Calculations on gallium arsenate in Cmcm with r2SCAN yield an electron effective mass of 0.33 m_e.